Computed values

Compound  Space group  Method  Absolute value of the nuclear quadrupole coupling constant of gallium [MHz]  Ga NQR frequency ν_NQR (highest line) [MHz]
La6RuGa2  P-62m  r²SCAN  2.46  1.23